Simulation summary

Compound	Functional	Formation energy [eV per atom]	observed
A15 Cr3Si	BLYP	-0.2	formation enthalpy = -141.5 kJ/mol (298 K)